Calculated properties

[r2SCAN+rVV10] substrate-free Hf₀.₅Zr₀.₅O₂ film with a thickness of 16 cation layers, cut parallel to the (101) plane of the polar Pca21 crystal, polar axis along c, alternating Hf and Zr planes, clean surfaces (remark: not checked against measurements; it may have no barrier to the lower form; only metastable; the k-mesh can miss a band edge): ionization potential of the positively poled surface = 2.61 eV, ionisation energy I of the surface with negative bound charge = 6.61 eV, E_vac − E_CBM at the positive polar face = 1.83 eV, electron affinity (negative polarization face) = 5.83 eV, calculated band gap (counting any surface states) = 0.78 eV